DFT results

At the r²SCAN level, ZrSiSe (space group No. 129) shows a lowest optical phonon frequency at Γ (imaginary shown as negative) of 110.7 cm^-1. At the SevenNet-l3i5 (machine-learned potential) level, Cs<sub>2</sub>CuIrCl<sub>6</sub> (space group No. 225) shows a lowest optical phonon frequency at Γ (imaginary shown as negative) of -55.39 cm^-1. According to GGA-PBEsol, LiGaS<sub>2</sub> (space group No. 122) has a lowest optical phonon frequency at Γ (imaginary shown as negative) of 111.4 cm^-1. According to GGA-PBEsol, Rb2MgF2I2 (space group I4/mmm) has a lowest optical phonon frequency at Γ (imaginary shown as negative) of -190.1 cm^-1. According to MEAM (force field), CoFe<sub>7</sub> (space group No. 225) has a lowest optical phonon frequency at Γ (imaginary shown as negative) of 113.2 cm^-1. At the SevenNet-0 (machine-learned potential) level, La<sub>2</sub>IrGe (space group No. 11) (remark: doubtful: it relaxed to a cell whose proportions differ from the given one's by over 8%) shows a lowest optical phonon frequency at Γ (imaginary shown as negative) of 44.24 cm^-1. According to MACE-MPA-0 (machine-learned potential), La<sub>2</sub>FeAlO<sub>6</sub> (space group No. 12) has a lowest optical phonon frequency at Γ (imaginary shown as negative) of 58.70 cm^-1. According to MACE-MPA-0 (machine-learned potential), Cr<sub>3</sub>Au<sub>7</sub> (space group No. 12) (remark: not the ground state) has a lowest optical phonon frequency at Γ (imaginary shown as negative) of 42.56 cm^-1. According to GGA-PBEsol, Fe<sub>6</sub>Co<sub>5</sub>Ni (space group No. 71) has a lowest optical phonon frequency at Γ (imaginary shown as negative) of 52.02 cm^-1. According to MACE-MPA-0 (machine-learned potential), TiPdGeSi (space group Pmn21) (remark: doubtful: it relaxed to a cell whose proportions differ from the given one's by over 8%) has a lowest optical phonon frequency at Γ (imaginary shown as negative) of 52.92 cm^-1. According to GGA-PBEsol, ZrSi<sub>3</sub>C<sub>4</sub> (space group No. 38) has a lowest optical phonon frequency at Γ (imaginary shown as negative) of 146.1 cm^-1. According to PET-OMat-S (machine-learned potential), Cu<sub>2</sub>FeAl (space group No. 225) (remark: not the ground state) has a lowest optical phonon frequency at Γ (imaginary shown as negative) of 150.9 cm^-1.